Simulation summary

| compound | symmetry | system | method | remark | result | measured |
|---|---|---|---|---|---|---|
| (NH4)2PtCl6 | Fm-3m | - | r2SCAN+rVV10 | - | calculated band gap 1.91 eV | - |
| Sc4Pt2GeAs | Pm | - | r2SCAN | - | net moment 0.00 μB/atom | - |
| CoNi$_3$Ge$_4$ | P2$_1$/m | - | r2SCAN | - | energy of formation -0.22 eV/atom | - |
| GdMn$_3$V$_4$O$_{12}$ | Im-3 | - | r2SCAN | - | density 5.84 g/cm³; energy above competing phases 23 meV/atom; cohesive energy 5.94 eV/atom; states at Fermi level 0.41 per eV per atom | - |
| Zn$_4$MnIn$_2$Te$_8$ | I-4m2 | - | r2SCAN+rVV10 | - | net moment 0.00 μB/atom | - |
| CaMgGe | Pnma | - | r2SCAN | - | bulk modulus 51 GPa | - |
| AgCdInS$_3$ | I-42d | carriers: holes | HSE06 with spin-orbit coupling where it matters, averaged at 300 K, over all directions | - | mean hole mass in HSE06 0.92 mₑ | - |
| LiNd$_2$Si$_2$ | P4/mbm | - | r2SCAN | - | density 4.88 g/cm³; energy above competing phases 40 meV/atom; states at Fermi level 0.48 per eV per atom | - |
| Ni$_{15}$Ti$_4$O$_{24}$ | P-3m1 | - | r2SCAN+U | - | bulk modulus 194 GPa | - |
| MgO | Fm-3m | neutral O vacancy | r2SCAN | - | energy of a vacancy of the most electronegative element 7.40 eV; change of the net moment by a vacancy 0.00 μB | - |
| Th6MnTl2 | P-62m | double counting: fixed, kelvin: 600 | r2SCAN+DMFT at 600 K with a fixed double counting, paramagnetic | - | paramagnet's gap by DMFT 0.0 eV; mass enhancement by DMFT 1.18; electronic heat capacity coefficient γ by DMFT, per formula unit 27.2 mJ/(mol K²); paramagnet's largest lasting local moment along one axis by DMFT 0.65 μB; largest instantaneous local moment along one axis by DMFT 2.11 μB | - |
| Zn$_3$TeO$_6$ | R-3 | - | HSE06 | - | calculated least direct gap 3.57 eV; calculated band gap with spin-orbit coupling 3.39 eV; density 6.18 g/cm³; energy above competing phases 32 meV/atom | - |
| Mg$_2$TeSe | R3m | - | the study of doping limits (r2SCAN+rVV10, against HSE06's band edges) | - | n-type doping limit below the conduction-band bottom -0.60 eV; p-type doping limit above the valence-band top 0.13 eV | - |
| Ag$_{15}$AuSn$_8$Te$_{16}$Se$_8$ | P1 | - | r2SCAN+rVV10 | - | shear modulus 11 GPa; Young's modulus 31 GPa | - |
| Ba$_3$NiO$_5$ | I4/mcm | - | r2SCAN | - | largest atomic moment 1.93 μB; magnetisation 0.30 T; size of the spin polarisation at Fermi level 100 %; lead of parallel spins over the best other order 7 meV per magnetic atom | - |
| LiTc$_3$As$_2$ | C2/m | - | r2SCAN | - | bulk modulus 64 GPa | - |
| HfZr$_4$N$_5$ | R-3m | - | PBEsol | - | energy of formation -1.93 eV/atom | - |
| SrCu$_2$O$_4$(001) | I4$_1$/a | - | r2SCAN | - | ionization energy 5.32 eV | - |
| Lu$_4$MnS$_7$ | C2/m | - | r2SCAN | - | largest atomic moment 4.33 μB; magnetisation 0.00 T; lead of parallel spins over the best other order -12 meV per magnetic atom | - |
| Mg$_3$ZnSe$_4$ | Pmn2$_1$ | - | r2SCAN+rVV10 | - | energy of formation -1.29 eV/atom | - |
| NbRh(101) | P4/mmm | slab: large | RPBE | - | adsorption energy of H by RPBE -0.70 eV; adsorption energy of N by RPBE -1.66 eV; adsorption energy of H less that of N by RPBE 0.957 eV | - |
| GdFeNi$_4$ | Cmmm | - | r2SCAN | - | largest atomic moment 7.16 μB; magnetisation 0.39 T; size of the spin polarisation at Fermi level 42 %; lead of parallel spins over the best other order -33 meV per magnetic atom | GdFeNi4 (P6/mmm): saturation moment per atom 0.542 μB |
| SnGeTe2 | Pm | - | HSE06 | - | calculated band gap 0.25 eV | - |
| Ag$_{23}$Au(PO$_4$)$_8$ | I-4 | - | r2SCANh | - | energy of formation -1.23 eV/atom | - |
| Sr3AlGe2 | Pnma | (102) surface | r2SCAN | perhaps lowered by a distortion | surface energy 0.61 J/m2 | - |
| NbTe2 | P63/mmc | - | r2SCAN+rVV10 | - | energy of formation -0.54 eV/atom | - |
| InAsSe | Pnma | - | evGW0 from r2SCAN | - | least direct gap by evGW0 1.54 eV | - |
| PbMg$_{16}$Cd$_7$Te$_8$Se$_{16}$ | Pm | - | HSEsol | - | volume 28.9 Å³/atom | - |
| InGaN$_2$ | I-42d | - | r2SCAN+rVV10 | - | bulk modulus 170 GPa | - |
| SrAl$_2$Si$_2$O$_8$ | P-3c1 | - | r2SCAN | - | density 3.04 g/cm³; energy above competing phases 8 meV/atom; cohesive energy 6.42 eV/atom | SrAl2Si2O8 (phase not stated): density 3.12 g/cm³ (specific gravity) |
| Zr$_2$N | P4$_2$/mnm | - | r2SCAN+rVV10 | - | density 6.78 g/cm³; energy above competing phases -34 meV/atom; cohesive energy 7.02 eV/atom; states at Fermi level 0.43 per eV per atom | - |
| Ca$_4$Ag$_3$Zn | Pmm2 | - | r2SCAN+rVV10 | - | density 4.35 g/cm³; energy above competing phases 6 meV/atom; cohesive energy 2.77 eV/atom; states at Fermi level 0.56 per eV per atom | - |